Computed values

Task: estimate the PBEsol result for AlIn2GaO6 [R3] (remark: doubtful: it includes the strain energy of another functional's geometry).
Answer: E_mix (ref. In3GaO6 and Al3GaO6, both R3) 19.09 meV atom⁻¹